DFT results

The (Hf_{Al} + Zr_{Al}) complex in wurtzite AlN (charge 0, spin 1, about Cs symmetry, nucleus: Al with 4 N at 1.82 to 1.90 Å, 3.22 Å from the atom with the most spin, mean of 2 alike) was studied in hybrid DFT (HSE06) (remark: the ground state is unsure; the isotropic part lacks core polarization), where its smallest-magnitude principal value of the ²⁷Al hyperfine tensor equals 13.4 MHz, its aluminum-27 A-tensor principal value ranked second by magnitude equals 14.4 MHz and its ²⁷Al principal hyperfine constant Aii (largest in magnitude) equals 16.9 MHz.
Within hybrid DFT (HSE06), Mg on Al's site next to Mg on Al's site in θ-Al2O3 [C2/m] (charge 0, spin 1, on the Al site with 6 O at a mean 1.93 Å and the Al site with 6 O at a mean 1.93 Å, about Ci symmetry, nucleus: Al with 6 O at 1.87 to 1.96 Å, 1.96 Å from the atom with the most spin, mean of 2 alike) (remark: the isotropic part lacks core polarization) is found to have a smallest-magnitude principal value of the ²⁷Al hyperfine tensor of -6.61 MHz, an aluminum-27 A-tensor principal value ranked second by magnitude of -8.11 MHz and a ²⁷Al principal hyperfine constant Aii (largest in magnitude) of -8.25 MHz.